Simulation summary

| compound | theory | closest Si(ads)–Pt(surf) contact [Å] | adsorbate C–H bond length [Å] | adsorbate C–Si bond length [Å] | adsorbate Si–F bond length [Å] |
|---|---|---|---|---|---|
| SiFCH3 adsorbed on the Pt(111) surface | rev-vdW-DF2 | 2.33 | 1.10 | 1.87 | 1.62 |